Simulation summary

PET-OMat-S (machine-learned potential) run on ZrNbRu2 in P4/mmm, substitutional Mo on the Zr site, substituted fraction x = 1/8 finished: substitution energy = 1.43 eV
HSE06 run on BaNi2Cu3 in Cmcm, substitutional Pd on the Ni site, substituted fraction x = 1/8 (remark: doubtful: it includes the strain energy of another functional's geometry) finished: substitution energy = -0.96 eV
PET-OMat-S+D3(BJ) (machine-learned potential) run on In6Se5S in P3m1, substitutional Cl on the S site, substituted fraction x = 1/4 finished: substitution energy = -0.03 eV
PET-OMat-S (machine-learned potential) run on PbClBr in Pnma, substitutional Sn on the Pb site, substituted fraction x = 1/8 finished: substitution energy = 0.46 eV
PBEsol run on InGa3AsSb3 in Pm, substitutional Te on the Sb site (site 2 of 3), substituted fraction x = 1/12 finished: substitution energy = -0.11 eV
SevenNet-l3i5 (machine-learned potential) run on NbCoAl in I4mm, substitutional Mn on the Nb site, substituted fraction x = 1/9 finished: substitution energy = 0.13 eV
r2SCAN+D3(BJ) run on TiCu2Al in Fm-3m, Re substituting for Cu, 1 in 16 finished: substitution energy = 0.04 eV
PET-OMAD-S (machine-learned potential) run on Ca4Zn2Al in R-3m, substitutional Si on the Al site, substituted fraction x = 1/4 finished: substitution energy = -0.39 eV
PBEsol run on SrCaMnSe3 in Cmcm, Ag substituting for Mn, 1 in 6 (remark: not the ground state) finished: substitution energy = 0.26 eV
HSE06 run on SnGeSe2, substitutional Br on the Se site (next to 2 Ge and 1 Sn) in a sheet, substituted fraction x = 1/16 (remark: doubtful: it relaxed to a cell whose proportions differ from the given one's by over 8%) finished: substitution energy = 0.86 eV
r2SCAN+rVV10 run on NbAu2 in P6/mmm, substitutional Sn on the Au site, substituted fraction x = 1/18 (remark: doubtful) finished: substitution energy = 1.02 eV
r2SCAN+SOC run on In7As3Sb4 in C2/m, substitutional Sn on the In site (next to 1 As and 5 Sb), substituted fraction x = 1/21 (remark: doubtful: it includes the strain energy of another functional's geometry) finished: substitution energy = 0.18 eV
PBEsol run on LaZnSn in P6_3/mmc, substitutional Zr on the La site (site 1 of 2), substituted fraction x = 1/12 finished: substitution energy = 1.71 eV
GAM run on Zn6SeTe5 in Pmm2, substitutional Li on the Zn site (site 1 of 4), substituted fraction x = 1/12 (remark: doubtful: it includes the strain energy of another functional's geometry) finished: substitution energy = 0.05 eV
PBEsol run on D019 Ti3Al, substitutional Sc on the Ti site, substituted fraction x = 1/18 finished: substitution energy = 0.45 eV
MACE-MPA-0+D3(BJ) (machine-learned potential) run on SnSSe in P63mc, Sb substituting for S, 1 in 8 finished: substitution energy = 1.54 eV